Computed values

A selenium-for-nitrogen substitution in antiperovskite tetracobalt nitride (1 in 8) was studied in PBEsol (remark: doubtful: a label or description may not fit the structure that was computed), where its avg. dopant–NN distance (6 neighbors) equals 2.229 Å.